DFT results

formula  theory  result
F-43m InP(100) on Pnnm OsP2(101)  r²SCAN+rVV10 with HSE06 band edges  hole barrier from InP into OsP₂ -0.305 eV; electron barrier from OsP₂ into InP -0.300 eV
KCl(100) (Fm3̄m)/GeTe(112̄0) (R3m) heterojunction  r²SCAN+rVV10 with HSE06 band edges  hole barrier from KCl into GeTe -2.79 eV; electron barrier from GeTe into KCl 3.10 eV
KZnF₃(110) (Pm3̄m)/BaTiO₃(110) (P4mm) heterojunction, fit 2  r²SCAN+rVV10 with HSE06 band edges  hole barrier from KZnF₃ into BaTiO₃ -1.74 eV; electron barrier from BaTiO₃ into KZnF₃ 1.35 eV
Fm-3m NaBr(100) on I41/amd Mg2NF(001)  r²SCAN+rVV10 with HSE06 band edges  hole barrier from NaBr into Mg₂NF -1.89 eV; electron barrier from Mg₂NF into NaBr -0.229 eV
F-43m InP(100) on I-4 Cu2ZnSnSe4(100)  r²SCAN+rVV10 with HSE06 band edges  hole barrier from InP into Cu₂ZnSnSe₄ -0.454 eV; electron barrier from Cu₂ZnSnSe₄ into InP 0.165 eV
ZnSe(100) (F4̄3m)/AlInN₂(100) (Pmc2₁) [wurtzite (11-20)] heterojunction  r²SCAN+rVV10 with HSE06 band edges  hole barrier from ZnSe into AlInN₂ 0.0168 eV; electron barrier from AlInN₂ into ZnSe -0.157 eV
Si₃N₄(0001) (P6₃/m)/CdCl₂(0001) (R3̄m) heterojunction  r²SCAN+rVV10 with HSE06 band edges  hole barrier from Si₃N₄ into CdCl₂ 2.65 eV; electron barrier from CdCl₂ into Si₃N₄ 3.58 eV
BeTe(110) (F4̄3m)/SiS₂(010) (Ibam) heterojunction, fit 3  r²SCAN+rVV10 with HSE06 band edges  hole barrier from BeTe into SiS₂ 1.45 eV; electron barrier from SiS₂ into BeTe -0.0413 eV
InGaN₂(100) (Pmc2₁) [wurtzite (11-20)]/ZnSe(100) (F4̄3m) heterojunction  r²SCAN+rVV10 with HSE06 band edges  hole barrier from InGaN₂ into ZnSe 0.208 eV; electron barrier from ZnSe into InGaN₂ -0.539 eV
CuI(110) (F4̄3m)/InP(110) (F4̄3m) heterojunction  r²SCAN+rVV10 with HSE06 band edges  hole barrier from CuI into InP 0.124 eV; electron barrier from InP into CuI 1.30 eV
PbClF(001) (P4/nmm)/BaTiO₃(100) (P4mm) heterojunction  r²SCAN+rVV10 with HSE06 band edges  hole barrier from PbClF into BaTiO₃ -1.31 eV; electron barrier from BaTiO₃ into PbClF -0.311 eV
SrO(100) (Fm3̄m)/SrMoO₄(001) (I4₁/a) heterojunction  r²SCAN+rVV10 with HSE06 band edges  hole barrier from SrO into SrMoO₄ 1.68 eV; electron barrier from SrMoO₄ into SrO 1.27 eV